Calculated properties

DFT (PBEsol) run on Tc2P3(100) slab [C2/m, No. 12], 10.2 Å slab finished: work function = 5.11 eV
HSE06 hybrid DFT run on ordered NbW0.5Mo0.5C2(11-20) slab [P3m1, No. 156], 4.4 Å slab finished: work function = 4.05 eV
DFT-LDA run on MnCoZn2(100) slab [I4/mmm, No. 139], 7.3 Å slab finished: work function = 3.94 eV
r2SCAN meta-GGA run on AuAg5 [P4/mmm], (101) surface, 11.2 Å film finished: work function = 4.25 eV
HISS run on Ba4Ag2N, (010) film, slab thickness of about 12 Å, indexed in the ordered cell, Ba atoms nearest the surface replaced with Sr finished: work function = 2.43 eV
HSE06 hybrid DFT run on W2PtPd3, (110) film, slab thickness of about 9 Å, indexed in the ordered cell, Pd atoms nearest the surface replaced with Ag finished: work function = 4.97 eV
DFT (PBEsol) run on Sc2AgGa2(100) slab [P4/mbm, No. 127], 6.7 Å slab finished: work function = 3.59 eV
DFT (PBEsol) run on RhPt4Al5(101) slab [P4/m, No. 83], 8.5 Å slab finished: work function = 4.55 eV
HSE06 hybrid DFT run on ordered ZrIn0.5Al0.5(110) slab [P4/mmm, No. 123], 8.6 Å slab finished: work function = 3.83 eV
DFT (PBEsol) run on TiNbMnRu, (110) film, approximately 9 Å thick, with Ni on the outermost Mn sites finished: work function = 4.49 eV
r2SCAN meta-GGA run on Mg6AuZn(100) slab [I4/mmm, No. 139], 9.1 Å slab finished: work function = 3.90 eV
r2SCAN meta-GGA run on TaNbGe(001) slab [Pnma, No. 62], 12.7 Å slab finished: work function = 4.27 eV
r2SCAN meta-GGA run on Ti5Fe4Rh(110) slab [P4/mmm, No. 123], 6.2 Å slab (remark: doubtful) finished: work function = 4.43 eV
AM05 run on Nb3Al2(100) slab [P4/mbm, No. 127], 10.4 Å slab finished: work function = 3.79 eV
DFT-LDA run on Zn2SnAs3 [Cc], (010) surface, 6.1 Å film (remark: doubtful) finished: work function = 5.46 eV
rev-vdW-DF2 run on PtPd4Bi(010) slab [C2/m, No. 12], 8.5 Å slab finished: work function = 4.92 eV
r2SCAN meta-GGA run on Pd6CuZn2(100) slab [Fmmm, No. 69], 8.0 Å slab finished: work function = 4.89 eV
DFT (PBEsol) run on CuZn2Al(100) slab [Pmmn, No. 59], 6.4 Å slab finished: work function = 4.56 eV
r²SCAN+D3(BJ) run on SrAg2GaS4 [I-42m], (100) surface, 16.8 Å film finished: work function = 6.20 eV
rev-vdW-DF2 run on Pd4Au3Sn(100) slab [I4/mmm, No. 139], 10.4 Å slab finished: work function = 5.09 eV
DFT-LDA run on Ba2VO4(001) slab [I4/mmm, No. 139], 6.6 Å slab finished: work function = 0.89 eV
DFT (PBEsol) run on Y3Rh2Au3, (10-10) film, slab thickness of about 12 Å, indexed in the ordered cell, Rh atoms nearest the surface replaced with Co finished: work function = 3.47 eV
r2SCAN meta-GGA run on BaCrS2(100) slab [P4/nmm, No. 129], 6.8 Å slab finished: work function = 3.31 eV
r²SCAN+SOC run on HfNb2Ge(001) slab [Cmcm, No. 63], 8.1 Å slab finished: work function = 4.18 eV